First-principles data

1. bilayer of a-HfO$_2$ on top of a-In$_3$GaZn$_2$O$_8$, added N atom (bonded to 1 H at 1.01 Å, 1 Ga at 1.87 Å, 1 Zn at 1.91 Å and 1 Hf at 2.17 Å; 0.6 Å into the amorphous In3GaZn2O8 from the interface) at N on O's site with added H (charge 0; 0.9 Å into the amorphous In3GaZn2O8 from the interface) in a stack: HSE06 (remark: one small model of the interface) ground-state IAO charge of N -1.11 e